Simulation summary

cubic Sn₃Bi (space group Fm3̄m, No. 225) | r²SCAN+rVV10 | Sn 5s projected DOS at the Fermi level (states/eV per Sn atom): 0.056 | Sn 5p projected DOS at the Fermi level (states/eV per Sn atom): 0.46 | Bi 6s projected DOS at the Fermi level (states/eV per Bi atom): 0.024 | Bi 6p projected DOS at the Fermi level (states/eV per Bi atom): 0.48
orthorhombic La₃MnS₆ (space group Cmc2₁, No. 36) | r²SCAN+rVV10 | La 5d projected DOS at the Fermi level (states/eV per La atom): 0.039 | La 4f projected DOS at the Fermi level (states/eV per La atom): 0.019 | Mn 3d projected DOS at the Fermi level (states/eV per Mn atom): 0.68 | S 3p projected DOS at the Fermi level (states/eV per S atom): 0.23
cubic LaRh₄Sn (space group F4̄3m, No. 216) | DFT-r2SCAN | La 5d projected DOS at the Fermi level (states/eV per La atom): 0.25 | La 4f projected DOS at the Fermi level (states/eV per La atom): 0.071 | Rh 4d projected DOS at the Fermi level (states/eV per Rh atom): 1.04 | Sn 5s projected DOS at the Fermi level (states/eV per Sn atom): 0.15 | Sn 5p projected DOS at the Fermi level (states/eV per Sn atom): 0.15
orthorhombic V₂Ru (space group Cmcm, No. 63) | DFT-r2SCAN | V 3d projected DOS at the Fermi level (states/eV per V atom): 0.64 | Ru 4d projected DOS at the Fermi level (states/eV per Ru atom): 0.27